DFT results

PrSeCl [P4/nmm], on the lattice of PrTeCl
functional: PBEsol+SOC
maximum spin magnetic moment on a single atom: 1.929 μB
maximum absolute site-resolved orbital moment m_orb: 1.766 μB

PrTeCl [P4/nmm]
functional: PBEsol+D3(BJ)
maximum spin magnetic moment on a single atom: 2.324 μB

Rb3FeH6 [Fm-3m]
functional: PBEsol+SOC
maximum spin magnetic moment on a single atom: 1.118 μB
maximum absolute site-resolved orbital moment m_orb: 0.181 μB

RbFeI3 [P63/mmc], moments alternating up-down-up-down
functional: hybrid DFT (HSE06)
maximum spin magnetic moment on a single atom: 3.553 μB

VMo2TaSe8 [P3m1], +0.75% uniaxial strain along [11-20]
functional: hybrid DFT (HSE06)
maximum spin magnetic moment on a single atom: 1.327 μB

vanadium monosulfide [P63mc], moments alternating up-down-up-down
functional: hybrid DFT (HSE06)
maximum spin magnetic moment on a single atom: 2.328 μB

CuSnO2 [C2/m]
functional: HSE06+D3(BJ)
maximum spin magnetic moment on a single atom: 0.709 μB

In2PbFeCl6 [R-3]
functional: hybrid DFT (HSE06)
maximum spin magnetic moment on a single atom: 3.620 μB

Cr2Se2ClI [Pmm2], +3% biaxial strain parallel to (001)
functional: DFT (LDA)
maximum spin magnetic moment on a single atom: 2.921 μB

CrGaB2O6 [R-3], +1.5% uniaxial strain along [0001]
functional: rSCAN
maximum spin magnetic moment on a single atom: 2.743 μB

Bi2Mo2O7 [Fd-3m]
functional: hybrid DFT (HSE06)
maximum spin magnetic moment on a single atom: 1.795 μB

KGdSSe [R3m]
functional: PBEsol+D3(BJ)
maximum spin magnetic moment on a single atom: 7.089 μB